Q: What does r2SCAN give for Pt₂ScLa (Amm2, No. 38)?
A: The interband ε_2 at 3 eV is 13 and the interband ε_2 at 5 eV is 9.7.